formula, space group, method, modulus of rigidity (Hill average) [GPa], Young's modulus (Voigt–Reuss–Hill average) [GPa], C11 [GPa], C12 [GPa], C13 [GPa], C33 [GPa]
LaMg2Cu2, I4/mmm, MACE-MPA-0 (machine-learned potential), 13.16, 36.11, 52.53, 48.28, 37.30, 72.50
Mo4ZnInC2, P-6m2, PET-MAD-S 1.6 (machine-learned potential), 81.89, 211.7, 275.9, 123.1, 115.5, 271.2